First-principles data

## LaLuO₃ (lanthanum lutetium oxide) (#187)
PBEsol results
directionally averaged long-wavelength refractive index: 1.933
Δn (ne − no): 0.278

## NaSbSe₂ (#166), +1.5% biaxial strain in the (11-20) plane
MS0 results
volume per atom: 26 Å³ per atom